Computed values

At the RPBE//rev-vdW-DF2 level, CCHCHCC* → CCHCHC* + C* on Rh(100) shows an activation barrier from the adsorbed reactant of 0.99 eV.